Simulation summary

rev-vdW-DF2 run on reaction cyclo[C(C)CCHCHCH]* → cyclo[CCCHCHCH]* + C* on Al/Ni-terminated NiAl(110) finished: stretched C–C distance of the dissociating bond in the transition state = 2.11 Å, imaginary frequency of the transition state (magnitude, rigid slab) = 225 cm⁻¹, net atomic Bader charges summed over the adsorbate in the transition state = -2.91 e, change in forward activation energy on including zero-point energy = -0.04 eV
rev-vdW-DF2 run on cyclo[CCCHCHCH](ads) → CHCHCHCC(ads) on the Al-terminated (100) surface of RuAl finished: stretched C–C distance of the dissociating bond in the transition state = 2.35 Å, imaginary frequency of the transition state (magnitude, rigid slab) = 320 cm⁻¹, net atomic Bader charges summed over the adsorbate in the transition state = -2.52 e, change in forward activation energy on including zero-point energy = -0.09 eV